DFT results

* face-centered cubic titanium: DFT-PBE N(E) within ~0.4 eV of EF 1.619 states/eV per atom
* cubic barium ruthenate, Pb atom occupying a Ba lattice site, substitution level 1/7: DFT-r2SCAN N(E) within ~0.4 eV of EF 0.299 states/eV per atom, degree of spin polarisation around EF -42.93 %, M_tot per cell 14.68 Bohr magnetons, highest spin moment of any atom 1.149 Bohr magnetons